Calculated properties

Calculations on the gas-phase dissociation ZnMe(GeH3) → ZnMe + GeH3 with r2SCAN-D4//ωB97X-D3(BJ) (remark: not checked against measurements) yield a bond cleavage energy at 0 K of 2.80 eV.